First-principles data

r2SCAN meta-GGA gives Sr2MnAs2 [Ibam] a mean field temperature of 783 K and a Curie Weiss temperature of -849 K.